| crystal | case | functional | remark | harmonic vibrational frequency [cm-1] | harmonic frequency with H replaced by D [cm-1] |
|---|---|---|---|---|---|
| (101)-oriented alpha-cristobalite SiO<sub>2</sub> with 4.9 Q3 Si-OH surface sites per nm² | band of the Si-O stretch of OH bonded to Si (mixed with the motion of the slab's own bonds; one mode per cell) at the reacting site after the step O-HfBr3* + H2S → O-HfBr2(SH)* + HBr (earlier: HfBr4 binds at O-H and loses Br as HBr), 1.6 nm² cell | r2SCAN+rVV10 | such values missed their lab check in r2SCAN+rVV10; the product may have lower forms | 949 | 956 |